Nb3C2H (Immm) by r2SCAN -> mass density 7.68 g/cm³, signed distance to the hull of all other phases (positive above) -3 meV atom⁻¹, cohesive energy of the solid 6.76 eV/atom, Fermi-level density of states 0.26 per eV per atom